According to r²SCAN, orthorhombic NbNiB$_{3}$ in Cmcm has a ρ of 6.93 g/cm^3, an E$_{hull}$ (compound itself excluded from the hull) of 41 meV/atom, a cohesive energy (E$_{coh}$) of 6.45 eV per atom and a DOS at E$_{F}$ of 0.55 per eV per atom.

According to r²SCAN, antiperovskite Mn$_{3}$ZnN in Pm-3m has a ρ of 6.62 g/cm^3, an E$_{hull}$ (compound itself excluded from the hull) of -32 meV/atom, a cohesive energy (E$_{coh}$) of 3.56 eV per atom and a DOS at E$_{F}$ of 0.37 per eV per atom.